Simulation summary

At the vdW-DF2 level, the (100) face of anti-K2NiF4-type K₄OBr₂ (10.2 Å film) (remark: doubtful: it includes the strain energy of another functional's geometry) shows a surface energy σ of 0.2 J/m^2. At the r²SCAN+rVV10 level, the (001) face of BiAsS₃ in Pnma (13.0 Å film) shows an ionization energy of 5.6 eV. At the DFT-r2SCAN level, Ag4Hg2Sn2Se3STe4 in Cm (remark: doubtful: it includes the strain energy of another functional's geometry) shows a formation energy per atom of -0.2 eV atom⁻¹. According to DFT-PBEsol, a neutral nickel antisite on the antimony site (Ni_{Sb}) (5-fold site) in Ni₃Sn₂Sb₂ in P1 (35-atom cell, from the pure elements) has a defect formation energy of 1.0 eV. At the GAM level, the (001) surface of WPt12 in Im-3 (11.1 Å film) shows a DOS within ~0.2 eV of EF of 1.229 states/eV per atom. According to DFT-r2SCAN, a neutral missing tin atom (v_{Sn}) in Sr₂Zn₆Sn₃ in P31m (33-atom cell) has a DOS within ~0.4 eV of EF of 0.287 states/eV per atom. At the PET-OMat-S (machine-learned potential) level, the (100) surface of Y4CS3 in I4/mmm (10.8 Å film) shows a surface energy σ of 0.5 J/m^2. According to DFT-HSE06, substitutional gallium on the indium site (Ga_{In}) (next to 4 In and 8 Ti) in Ti₅In₃ in Cmmm (1 in 12) has a DOS within ~0.4 eV of EF of 0.735 states/eV per atom.